DFT results

Formula  Theory  Remark  Result
lone Pt ad-atom directly on TiN(100), with no layer in between  transition-state theory on r2SCAN+rVV10  this method missed its lab check on barriers; the program warned about an electronic state; only a scale, as the barrier is under 3 kT  k_hop per path along the easiest direction (T = 250 °C) 1.2e+11 s⁻¹; k_hop per path along the easiest direction (T = 400 °C) 2e+11 s⁻¹
single Ru adatom on Co-substituted Cu(111) (Co in 1/4 of the top layer)  transition-state theory on r2SCAN+rVV10 with PBEsol's prefactor  not checked against measurements; a lower route may have been missed; the added element's arrangement is assumed  k_hop per path along the easiest direction (T = 25 °C) 150 s⁻¹; k_hop per path along the easiest direction (T = 100 °C) 16000 s⁻¹; k_hop per path along the easiest direction (T = 250 °C) 3e+06 s⁻¹; k_hop per path along the easiest direction (T = 400 °C) 5.5e+07 s⁻¹